Simulation summary

Calculations on monoclinic ordered Hf<sub>0.25</sub>Zr<sub>0.75</sub>IrSn [No. 6] with r2SCAN yield a density of states within about 0.4 eV of the Fermi energy of 0.467 states/eV per atom and a ΔH<sub>mix</sub> relative to HfIrSn (Pnma) and ZrIrSn (Pnma) of 0.130 meV atom⁻¹.
With PBEsol, we obtain for monoclinic ordered Ta<sub>0.125</sub>Nb<sub>0.875</sub>As<sub>0.125</sub>P<sub>0.875</sub> [No. 3] a density of states within about 0.4 eV of the Fermi energy of 0.249 states/eV per atom.
Calculations on Cu at the Co position (Cu<sub>Co</sub>) (next to 4 B, 2 Co and 9 Fe) in orthorhombic Fe<sub>3</sub>Co<sub>4</sub>NiB<sub>4</sub> [No. 38] (1 in 12) with LDA yield a density of states within about 0.4 eV of the Fermi energy of 1.038 states/eV per atom, a spin polarisation near the Fermi level of -28.65 %, a M<sub>tot</sub> per cell of 23.49 Bohr magnetons and a highest spin magnetic moment among all atomic sites of 1.795 Bohr magnetons.
Calculations on the neutral W vacancy (Vac<sub>W</sub>) (site 2 of 2) in orthorhombic W<sub>2</sub>MoVSe<sub>8</sub> [No. 25] (24-atom cell) with rVV10 yield a density of states within about 0.4 eV of the Fermi energy of 0.672 states/eV per atom.
With MS0, we obtain for the neutral Te vacancy (V<sub>Te</sub>) (site 2 of 6) in trigonal HfZrPtTe<sub>6</sub> [No. 156] (36-atom cell) (remark: doubtful: the average over energy may be far from the value at the Fermi level itself, and can even change the other way) a density of states within about 0.4 eV of the Fermi energy of 0.345 states/eV per atom.
With SCAN+rVV10, we obtain for Ta at the Y position (Ta<sub>Y</sub>) (12-fold site) in monoclinic Y<sub>4</sub>RuIr [No. 15] (1 in 16) a density of states within about 0.4 eV of the Fermi energy of 0.796 states/eV per atom.
With HSE06, we obtain for CaMgIn [I4/mmm] a density of states within about 0.4 eV of the Fermi energy of 0.541 states/eV per atom.
Calculations on AgAu3In8 [P422] with HSE03 (remark: doubtful) yield a density of states within about 0.4 eV of the Fermi energy of 0.309 states/eV per atom.
Calculations on tetragonal LaNiGeN [No. 129] with r2SCAN+rVV10 yield a density of states within about 0.4 eV of the Fermi energy of 0.432 states/eV per atom.
Calculations on Cu at the Al position (Cu<sub>Al</sub>) (6-fold site) in δ-Al<sub>3</sub>Ni<sub>2</sub> (1 in 18) with HSE06 yield a density of states within about 0.4 eV of the Fermi energy of 0.251 states/eV per atom.
Calculations on orthorhombic CuPSe [No. 62] with r2SCAN-L yield a density of states within about 0.4 eV of the Fermi energy of 0.199 states/eV per atom.
With r2SCAN+D3(BJ)-ATM+SOC, we obtain for triclinic ScCu<sub>5</sub>Ga<sub>6</sub>Si [No. 1] (far pair) a density of states within about 0.4 eV of the Fermi energy of 0.251 states/eV per atom.